compound & symmetry & system & functional & remark & Zr off-site displacement, q = +2 [Å] \\
\hline
rutile TiO2 & P42/mnm & Zr on Ti's site & HSE06 & this charge state isn't settled & 0.11 \\